Simulation summary

We ran TASK on interstitial O near the SiO$_2$/Si$_{0.5}$Ge$_{0.5}$(001) interface, with the Si$_{0.5}$Ge$_{0.5}$ strained to Si (0.8 Å deep in Si$_{0.5}$Ge$_{0.5}$ from interface 2, bonded to 2 Si in the 0 charge state and to 2 Si in the -2 state) (remark: one site in one model; a metastable level in HSE06; the defect moves or rebonds away from this site; its depth differs with its charge; the same calculation in HSE06 missed its lab check) and found that its transition level above valence band of Si0.5Ge0.5 (-1/-2) is 0.62 eV.